First-principles data

## Sc$_2$Ti$_4$O$_{11}$ (C2/m)
PBEsol results
polycrystalline transverse sound velocity: 3.890 km s⁻¹
Debye temperature derived from elastic moduli: 573.5 K